crystal  symmetry  case  theory  remark  calculated E_gap [eV]
ScHf2NbO8  I-4m2  -  PBEsol  -  2.79
C6H2F4O2  P21/c  at 3 GPa  HSE06+D3  -  4.33
Mg4Ge4Te3SSe4  P1  -  HSE06  -  1.52
Cs2 O2 Pd1  Immm  -  DD-r2SCANH  -  2.71
La3 Pd8 Zr3  R3  -  TASK  -  0.00
Br1 Pt1 Se1  C2/m  -  HLE16  -  1.34
IrAgCu2Al4  P3m1  -0.8% uniaxial strain along [0001]  rev-vdW-DF2  -  0.00
Pr1 Rb1 Se2  R-3m  0.5 GPa  PBEsol+U+SOC  -  1.73
LuSbO4  I41/a  -  HSE06  -  4.32
Cl1 Cs1 Ge1 O6  P312  ε_[11-20] = -0.8%, uniaxial  PBEsol  -  1.85
Au1 Pd3 Ta4  Pm  (100) in-plane biaxial strain of +1%, no out-of-plane cell relaxation  PBEsol  -  0.00
Ag1 Al1 Ge1 O4  I-4  (001) in-plane biaxial strain of +1.2%  DD-PBE0  -  3.38
B1 Ge1 Ni4  P4/mmm  -  HSE06  -  0.00
Ge1 S4 Sc2  Cmme  -  PBEsol  doubtful: it relaxed to a cell whose proportions differ from the given one's by over 8%  0.21
B2 N3 P1 Sb2  R3m  -  MS-B86bl  -  0.00
S2 Se4 Ta1 Ti2  Cm  (001) in-plane biaxial strain of -0.5%  r2SCAN+D3(BJ)  -  0.00